DFT results

[HISS] BaScSiF in P4/nmm, +1.5% biaxial strain in the (100) plane: softest optical mode frequency at q = 0 (negative if unstable) = 54.96 1/cm
[r2SCAN+rVV10] Al5Co2Ru3 in P2/m: enthalpy of formation = -0.6 eV per atom
[rVV10] Pd4W in I4/m: near-Fermi-level density of states (DOS, window half-width ≈ 0.4 eV) = 0.701 states/eV per atom
[HSE06 hybrid DFT] FeO3Sb in Pm (remark: not the ground state): magnetic moment = 1.0 Bohr magnetons per atom
[DFT (PBEsol)] MgMn5SSe5 in Cm, at the lattice parameters of Ca5MgSSe5: magnetic moment = 2.1 Bohr magnetons per atom
[PET-MAD-S 1.6 (machine-learned potential)] hafnium lead carbide in P63/mmc, ε_biax = +1.5% in the (0001) plane, all other strains zero: softest optical mode frequency at q = 0 (negative if unstable) = 41.63 1/cm
[r2SCAN meta-GGA] HgO6RuSr2 in C2/m: enthalpy of formation = -1.8 eV per atom
[MACE-MPA-0 (machine-learned potential)] Lu2OY2 in P4/mmm: atomic volume = 24 Å³ per atom
[r2SCAN-L] BrCsF2 in R-3m: atomic volume = 31 Å³ per atom
[HSEsol] CaCdGaSr in F-43m: c44 = 32.89 GPa, νH = 0.248, vL (polycrystal) = 3.692 km/s, vt (polycrystal) = 2.138 km/s, Debye temperature from elastic constants = 232.9 K
[MACE-MPA-0 (machine-learned potential)] MnSe4Zn3 in P-43m: νH = 0.239, vL (polycrystal) = 3.240 km/s, vt (polycrystal) = 1.898 km/s, Debye temperature from elastic constants = 213.7 K
[WC+SOC] CoIrNbRu in Pmmm: near-Fermi-level density of states (DOS, window half-width ≈ 0.2 eV) = 0.854 states/eV per atom, average band velocity magnitude at EF = 3.950 10⁵ m/s
[DFT (PBEsol)] Ag3InGa2O6 in C2/m: Hill shear modulus = 42.78 GPa, VRH Young's modulus = 116.7 GPa, highest zone-center phonon frequency of the computed cell = 637.5 1/cm, mixing enthalpy with respect to R-3m AgInO2 and R-3m AgGaO2 = 13.01 meV atom⁻¹, νH = 0.364, vL (polycrystal) = 5.233 km/s
[DFT (PBEsol)] HfSi7 in Fm-3m: near-Fermi-level density of states (DOS, window half-width ≈ 0.2 eV) = 0.381 states/eV per atom
[DFT (PBEsol)] AuTiZn2 in Fm-3m: K0 = 140 GPa
[HISS] CrB-type scandium monosilicide: near-Fermi-level density of states (DOS, window half-width ≈ 0.2 eV) = 0.385 states/eV per atom, average band velocity magnitude at EF = 5.999 10⁵ m/s
[PET-OMat-S (machine-learned potential)] BaCa3Zn4Ge4 in C2/m: enthalpy of formation = -0.5 eV per atom
[DFT (PBEsol)] AlB2GaSb4 in Amm2: softest optical mode frequency at q = 0 (negative if unstable) = 50.10 1/cm, orientation-averaged phonon thermal conductivity at room temperature = 32.35 W/(m K), directionally averaged lattice thermal conductivity at room temperature without isotope scattering = 33.71 W/(m K)
[mBEEF] Lu4O9Sr3 in R3: hole eff. mass (directional harmonic avg.) = 1.304 m₀
[M05] SSe2Te2Zn5 in R3m: calculated min. direct gap = 2.347 eV
[PET-OMAD-S (machine-learned potential)] GaPt5 in Cmmm: atomic volume = 15 Å³ per atom
[HSE06 hybrid DFT] Al2As5Ga2In in Cm, +2.4% isotropic strain within the (010) plane: atomic volume = 25 Å³ per atom
[EAM (force field)] Ta4NiCo in I422, +1.5% uniaxial strain along [001] (remark: without LO-TO splitting): ω_max(Γ) = 291 1/cm
[r2SCAN meta-GGA] Cl2FrK in R-3m: softest optical mode frequency at q = 0 (negative if unstable) = 60.94 1/cm